compound & space group & system & experiment & functional & remark & mean electron mass [m_e] \\
\hline
Mg4Te3Se & Cm & - & - & GLLB-SC & - & 0.27 \\
rhombohedral B$_{2}$PSb & R3m, rhombohedral & -3% uniaxial strain parallel to [0001] & - & PBE+D3(BJ) & - & 0.34 \\
BaAgTeF & P4/nmm & - & - & WC & - & 0.25 \\
trigonal Al$_{2}$AsGaP$_{2}$ & P3m1, trigonal & - & - & PBEsol & - & 0.33 \\
trigonal MgSe$_{2}$TeZn$_{2}$ & P3m1, trigonal & in the CdZn$_{2}$Se$_{2}$Te lattice & - & PBE+D3(BJ) & - & 0.12 \\
tetragonal N$_{2}$Sr$_{2}$Zn & I4/mmm, tetragonal & - & - & PBEsol & doubtful & 0.34 \\
AlN & - & (0001) in-plane biaxial strain of +1% & - & PBE+D3(BJ) & - & 0.30 \\
SnSiO4 & Cmmm & - & - & PBE & - & 0.25 \\
rock salt MgSe & Fm$\bar{3}$m, cubic & - & - & LDA & - & 0.28 \\
beta-cristobalite O$_{2}$Si & I$\bar{4}$2d, tetragonal & P = 4 GPa & O2Si (amorphous): electron mass 0.5 m_e (film, tunnelling effective mass, thermally grown thin oxide, Fowler-Nordheim tunnelling) & mBJ & - & 0.60 \\
anatase TiO2 & I41/amd & at 2.5 GPa & TiO2 (anatase, I41/amd) at ambient pressure: electron mass 1 m_e (smallest effective mass, slightly oxygen-deficient) & r2SCAN & - & 0.61 \\
tetragonal ordered AlP$_{0.5}$Sb$_{0.5}$ & P$\bar{4}$m2, tetragonal & P = 4 GPa & - & PBEsol & - & 0.25 \\
NaCl-type BaS & - & (001) in-plane biaxial strain of +2% & - & PBE+D3(BJ) & doubtful & 0.44 \\
tetragonal ordered AgAl$_{0.5}$Ga$_{0.5}$Te$_{2}$ & I$\bar{4}$, tetragonal & - & - & PBEsol & - & 0.07 \\
cubic AsFeNb & F$\bar{4}$3m, cubic & - & - & PBEsol & - & 0.29 \\
cubic BN & - & - & - & PBE & - & 0.39 \\
cubic AlB$_{3}$N$_{4}$ & P$\bar{4}$3m, cubic & - & - & PBEsol & - & 0.40 \\
GeSi3 & P3m1 & +1.6% biaxial strain in the (0001) plane, other dimensions held & - & AM05 & - & 0.28 \\
tetragonal ordered In$_{0.25}$Ga$_{0.5}$Al$_{0.25}$As & P$\bar{4}$m2, tetragonal & - & - & PBEsol & - & 0.03 \\
3R-AgInO$_{2}$ & - & - & - & LDA & doubtful: the gap is so narrow that the bands may be inverted & 0.31 \\
trigonal AlGa$_{2}$N$_{3}$ & P3m1, trigonal & - & - & AM05 & - & 0.21 \\
Al4PAs3 & I-42m & - & - & PBE & - & 0.31 \\
orthorhombic BaBr$_{2}$ & Pnma, orthorhombic & in the BaCl$_{2}$ lattice & - & LDA & - & 0.51 \\
BeZnS2 & P-4m2 & -3.6% uniaxial strain along [001] & - & PBEsol & - & 0.55 \\